Simulation summary

With DFT-r2SCAN, we obtain for ZrCuGa2 (#123) an average volume per atom of 16.0 Å^3/atom.

With DFT-r2SCAN, we obtain for ZrFe4Si2 (#136) (ISPIN = 1) a formation energy of -0.17 eV per atom.

With DFT-PBEsol, we obtain for CuAsO4 (#15) (remark: with most of the surface rearranged) a Wulff-shape surface energy Σγ_hkl A_hkl/ΣA_hkl of 0.436 J/m^2, a surface area fraction of the dominant form on the equilibrium crystal shape of 62 %, an equilibrium crystal shape (ECS) flatness of 1.02, an elongation of the equilibrium morphology of 1.37, a sphericity of the Wulff shape of 0.84 and an E_form (5 nm NP) of -0.831 eV per atom.

Calculations on CaFe2B6 (#71) with DFT-r2SCAN yield a formation energy of -0.35 eV per atom.

With DFT-r2SCAN, we obtain for the (111) face of Sc2CuSb4 (#115) a surface energy per unit area of 0.59 J/m^2.

With r²SCAN+rVV10, we obtain for Ti3Sn2O10 (#35) an average volume per atom of 11.0 Å^3/atom.

With DFT-r2SCAN, we obtain for the (331) surface of TmNiSb (F-43m) (no spin) (remark: may be polar) a surface energy per unit area of 1.61 J/m^2.

Calculations on the (11-21) face of Zr4Al3 (#191) with DFT-r2SCAN yield a surface energy per unit area of 1.93 J/m^2.